Simulation summary

We ran r2SCAN on an In atom (with a share of the trapped electrons; neighbours O at 2.08, 2.12, 2.13 and 2.22 Å; nearest metal In at 2.88 Å; 3.37 Å from the defect) at interstitial H (charge -1; as a hydroxyl; nearest metals In at 2.5 Å, Ga at 2.5 Å, Ga at 2.6 Å, Zn at 2.6 Å and In at 3.1 Å) in reduced-density amorphous InGaZnO4 (ρ = 5.53 g cm⁻³) (remark: such values missed their lab check, which had only other elements; a learned potential made the glass; metals trap two of the electrons, and in HSE06 such forms are almost never as stable as charge +1; includes a lasting rearrangement of the glass) and found that its indium-115 quadrupolar coupling C_Q is -157 MHz and its quadrupolar asymmetry parameter ηQ is 0.53.